DFT results

Crystal, Space group, System, Theory, Remark, Result
zinc telluride (ZnTe), #181, +0.75% equibiaxial strain in (0001), GGA-PBEsol, -, lowest optical phonon at the zone centre (negative if imaginary) 52.20 cm⁻¹
WSeTe, #187, -1.5% equibiaxial strain in (0001), r2SCAN+D3(BJ), without LO-TO splitting, highest zone-center phonon frequency 303 cm-1
Pb2HfSnO6, #99, "(001)-plane biaxial strain: +1%, cell clamped out of plane", GGA-PBEsol, -, mean distance to the nearest neighbour 2.148 Å; shortest distance from Sn to its first shell of neighbours 2.001 Å; longest distance from Sn to its first shell of neighbours 2.103 Å
HfWO5, #6, -, PET-OMat-S (machine-learned potential), -, bulk modulus 120 GPa